Simulation summary

Calculations on a C atom (in C8H19N2OW; bonded to N and 3 C; one of 2 alike) of the adsorbed product of the step O-W(NtBu)2(NMe2)* + H2O → O-W(NtBu)2(OH)* + HNMe2 (earlier: W(NtBu)2(NMe2)2 binds at O-H and loses NMe2 as HNMe2) on hydroxylated monoclinic HfO2 (-111) facet with 2.3 terminal OH and 2.3 μ-OH groups per nm² (areal coverage of 0.76 per square nanometer) with r2SCAN ΔSCF on r2SCAN+rVV10 geometries (remark: its lab check passed, but had no case like this; the product may have lower forms) yield a C 1s core ionization energy (relative to the vacuum level of the surface with no adsorbate, calibrated using one experimental peak) of 290.96 eV. With hybrid DFT (HSE06), we obtain for As on Si's site next to C on O's site in alpha-quartz SiO2 (space group P3221) (net spin 2 μB at charge +3 and 1 μB at charge +2, in a metastable form at charge +2) (remark: it has rearranged away from the named sites; one charge is never the lowest (negative U); the same atoms are lower as another defect; the spin is unsure; the pair isn't bound at some charges; an unsure charge correction) a (3+/2+) triple donor level above the valence band of 0.87 eV and a (3+/2+) triple donor level below the conduction band of 6.95 eV.